{"compound": "YAlO3 crystallized in a perovskite lattice", "system": "space group 62 (Pnma), zero applied stress, pseudo-cubic basis with c ≥ b ≥ a", "method": "r²SCAN+rVV10", "remark": "not checked against measurements", "average inter-octahedral bond angle at the shared anions [deg]": 152.6, "largest departure of a unit-cell angle from 90° [deg]": 1.5}
{"compound": "reaction 2 Al(CH3CH(CH2)CH3)3(g) + Ni(Me-amd)2(g) → Ni(s) + 2 Al(CH3CH(CH2)CH3)2(Me-amd)(g) + 2 CH3C(CH2)CH3(g) + H2(g)", "system": "Me-amd: N,N'-dimethylacetamidinate", "method": "r²SCAN+rVV10//rev-vdW-DF2", "remark": "this method missed its lab check, putting depositions too far uphill", "ZPE-uncorrected reaction energy (electronic energies only) [eV]": -2.54, "Δ_rG at 200 °C, p_i = 1 bar for every gas [eV]": -4.07, "Δ_rG at 300 °C, p_i = 1 bar for every gas [eV]": -4.34, "Δ_rG at 400 °C, p_i = 1 bar for every gas [eV]": -4.62}
{"compound": "initially bare Au(100), after adsorbing 0.7 Br per nm²", "system": "removal of one surface atom as Au(g), 1.34 nm² cell", "method": "rev-vdW-DF2//r²SCAN+rVV10", "remark": "not checked against measurements; an upper bound", "lowest-energy removal cost among the sites examined, any ligands taken off the surface [eV]": 3.67}
{"compound": "OH⁻-induced Si–Si cleavage of SiH(SiH3)F-SiH3 in water (cluster model for Si)", "system": "3 additional explicit water molecules, 1 M etchant, associative mechanism", "method": "DLPNO-CCSD(T)/CBS//B3LYP-D4 plus ωB97M-V/SMD solvation", "remark": "this method missed its lab check; the change with temperature is unreliable; rough, as its top isn't a saddle", "log10 k (Eyring, per bond, k in s⁻¹, 80 °C, 1 M etchant)": 5.2}
{"compound": "GaAs", "space_group": "F-43m", "system": "Be on Ga's site at the intrinsic stacking fault on (111), charge -1", "method": "PBEsol on rescaled r²SCAN geometries (VASP)", "remark": "not checked against measurements; uncertain by about 0.005 eV from the potential step across the fault", "dopant segregation energy at the site closest to the fault plane, taken from the side of the polar fault with the lower dopant energy, negative values meaning segregation is favored [eV]": 0.041, "dopant segregation energy at the most favorable site near the fault, taken from the side of the polar fault with the lower dopant energy, negative values meaning segregation is favored [eV]": 0.014}
{"compound": "β-Ga2O3 (C2/m) with H on 1.67% of the O sites (9.5×10²⁰ cm⁻³)", "system": "periodic array of neutral dopants, site beside 3 Ga (1 of them tetrahedral), at the undoped r2SCAN lattice, site symmetry m, no spin-orbit coupling", "method": "HSE06 on r²SCAN geometries", "remark": "this method missed its lab check; another form is close in energy, and other methods may prefer it", "calculated doping-induced band gap change between the host-like band edges [eV]": 0.031}
{"compound": "splitting of adsorbed O2 into 2 adsorbed oxygen atoms on the silicon-terminated (112) face of tetragonal MoSi2 already carrying 7.3 oxygen atoms per square nanometer", "system": "surface cell area 1.24 nm²", "method": "optB88-vdW//rev-vdW-DF2", "remark": "the same calculation in rev-vdW-DF2 missed its lab check on clean surfaces' barriers; the layer has a lower arrangement that the search missed; the surface itself rearranges; counts from the reactant's rearranged layer; the top may be too high, as its layer is in a higher form than the reactant's; may include a further rebuilding of the surface; any barrier to entering the layer is left out", "saddle-point energy with respect to the gaseous reactant [eV]": -3.30}
{"compound": "organosilicate glass (SiCOH) with CH3/Si = 2/3 (Si27C18O45H54 model)", "system": "reaction Si-CH3 + HBr → Si-Br + CH4 of one molecule with one Si-CH3 bond, single typical site: bond length 1.84 Å, Si under attack with 3 O and 1 C neighbors, departing C with 3 H and 1 Si neighbors and angles to the bond of 110°, 112° and 112°", "method": "r²SCAN+rVV10", "remark": "not checked against measurements; the glass is a bond-switching model", "ΔE(free molecule + empty glass → pre-reaction complex) [eV]": -0.39}
{"compound": "a Si dangling bond (backed by three O) near the interface of SiO2 on Si0.75Ge0.25(001) strained to Si", "system": "3.6 Å into the amorphous SiO2 from interface 2, total charge 0, reaction: Si-H + HCl → Si-Cl + H2", "method": "r²SCAN+rVV10", "remark": "one path at one site in one model; not checked against measurements", "E_TS − E_IS [eV]": 1.56, "activation energy of the reverse reaction [eV]": 2.08, "ΔE = E_final − E_initial [eV]": -0.52}
{"compound": "AlCl2I* dissociation to AlClI* + Cl* on the IrAl(110) surface exposing both Al and Ir", "method": "rev-vdW-DF2", "remark": "this method missed its lab check; the saddle has no imaginary mode on a rigid slab; the saddle is mainly another motion than the bond's breaking", "forward activation barrier from the adsorbed reactant [eV]": 0.43, "saddle-point energy with respect to the gaseous reactant [eV]": -2.28}
{"compound": "SiHOH adsorbed on the Mo (110) facet", "method": "optB88-vdW//rev-vdW-DF2", "remark": "the same calculation in rev-vdW-DF2 missed its lab check", "formation energy E_f with respect to gaseous H2O, SiH4 and H2 [eV]": -2.51}
{"compound": "subsurface interstitial F under the Si-terminated Mo3Si(110) surface", "system": "1.5 F atoms/nm², most stable site up to 2.15 Å deep", "method": "rev-vdW-DF2", "F z-coordinate relative to the top atoms of the clean slab (positive towards vacuum) [angstrom]": -2.82, "r(F–nearest Si) [angstrom]": 1.85, "r(F–nearest Mo) [angstrom]": 2.14, "atoms-in-molecules (AIM) charge of fluorine [e]": -0.93}